Computed values

Q: What does PBEsol give for a neutral Ga vacancy (site 4 of 4) in Ga2AlAsSb2 (space group Pm) (24-atom cell, from the pure elements) (remark: doubtful)?
A: The ΔEf is 2.15 eV.

Q: What does LDA give for a neutral vacancy on the S sublattice (site 2 of 4) in cadmium sulfide (CdS) (space group R3m, No. 160) (32-atom supercell, Cd-rich conditions)?
A: The ΔEf is 1.70 eV.

Q: What does PBEsol give for a neutral vacancy on the S sublattice in Bi2 Cs2 Lu2 S1 (space group I4/mmm, No. 139) (35-atom host supercell, chemical potentials taken from the elemental phases)?
A: The ΔEf is 4.31 eV.

Q: What does vdW-DF3-opt2 give for a neutral vacancy on the Ba sublattice (8-fold site) in Al1 Ba2 Te4 (space group P2₁/m, No. 11) (28-atom host supercell, chemical potentials taken from the elemental phases) (remark: doubtful: it includes the strain energy of another functional's geometry)?
A: The ΔEf is 5.53 eV.

Q: What does HSE06 give for a neutral vacancy on the N sublattice (site 6 of 6) in Ge2 N8 Si1 Sn3 (space group Cm, No. 8) (28-atom host supercell, chemical potentials taken from the elemental phases) (remark: doubtful: it includes the strain energy of another functional's geometry)?
A: The ΔEf is 1.80 eV.

Q: What does r2SCAN give for neutral Fe on the Ni site in Fe1 Ni2 Pt1 (space group I4/mmm, No. 139) (32-atom host supercell, chemical potentials taken from the elemental phases)?
A: The ΔEf is -0.07 eV.

Q: What does HSE06 give for neutral Cr on the Rh site in Cr2 N1 Rh1 (space group P6̄m2, No. 187) (36-atom host supercell, chemical potentials taken from the elemental phases) (remark: doubtful: it includes the strain energy of another functional's geometry)?
A: The ΔEf is 1.84 eV.

Q: What does SevenNet-l3i5 (machine-learned potential) give for a neutral Pb-on-Sn antisite (next to 6 S) in Pb3SnS3Se (space group Cm) (48-atom cell, from the pure elements)?
A: The ΔEf is -0.25 eV.

Q: What does HSE06 give for neutral Sn on the Pb site (next to 3 Se and 3 Te) in Pb2 Se2 Sn1 Te1 (space group P3m1, No. 156) (24-atom host supercell, chemical potentials taken from the elemental phases) (remark: doubtful: the cells may differ in a second way, such as a distortion that only some of them made, so their differences needn't come from the stated change)?
A: The ΔEf is 0.39 eV.

Task: estimate the SOGGA result for a neutral vacancy on the Se sublattice in stannite MgCu₂SnSe₄ (32-atom host supercell, chemical potentials taken from the elemental phases) (remark: doubtful: it includes the strain energy of another functional's geometry).
Answer: ΔEf 1.54 eV

Q: What does SOGGA give for neutral interstitial N in thorium(IV) nitride (Th₃N₄) (space group R3̄m, No. 166) (28-atom supercell, N-rich conditions)?
A: The ΔEf is 1.58 eV.

Q: What does MACE-MPA-0 (machine-learned potential) give for a neutral vacancy on the Ba sublattice (site 1 of 3) in Ba5 La1 O6 (space group C2/m, No. 12) (36-atom host supercell, chemical potentials taken from the elemental phases)?
A: The ΔEf is 0.77 eV.

Task: estimate the HSE06 result for a neutral Te vacancy (site 2 of 2) in LaCu2BiO2Te2 (space group P4mm) (32-atom cell, from the pure elements) (remark: doubtful: it includes the strain energy of another functional's geometry).
Answer: ΔEf 2.94 eV

Q: What does PBEsol give for a neutral Sn interstitial in Cd2SnO4 (space group Pbam) (28-atom cell, from the pure elements)?
A: The ΔEf is 4.88 eV.

Task: estimate the BEEF-vdW result for a neutral vacancy on the Pt sublattice (site 1 of 4) in Cu3 Pt2 (space group Pm, No. 6) (30-atom supercell, Cu-rich conditions) (remark: doubtful: it includes the strain energy of another functional's geometry).
Answer: ΔEf 0.75 eV

Task: estimate the HSE06 result for a neutral vacancy on the C sublattice (next to 3 Cr and 3 Ta) in Al2 C2 Cr3 Ta1 (space group P3m1, No. 156) (32-atom host supercell, chemical potentials taken from the elemental phases) (remark: doubtful: it includes the strain energy of another functional's geometry).
Answer: ΔEf 1.26 eV